formula; symmetry; system; theory; remark; result
HoCuS2; Pnma, no. 62; self-localized electron; r2SCAN; no self-trapped carrier was found; energy gain upon self-trapping 0.00 eV
Zr2N2Se(10-10); P6_3/mmc, no. 194; terminated by a half layer of Se, with ZrN beneath, from the bulk band edges; r2SCAN; -; CBM depth below vacuum 4.59 eV